DFT results

Formula; Symmetry; Case; Method; Result
MgMnF6; #148; -; r2SCAN+U; theoretical Eg^dir 3.56 eV
Ag2CdGeTe4; I-4; -; r2SCAN+rVV10; bulk modulus 46 GPa
MnFe2Co; #225; -; r2SCAN; bulk modulus 147 GPa
chalcopyrite CdSiAs2; I-42d; light: lamp, lifetime: 1, gap: G0W0, bands: semilocal; AMSET (on r2SCAN's bands); "μe in the photovoltaic cell 2395.4 cm2/V·s; hole mobility μp in the solar cell 368.2 cm2/V·s"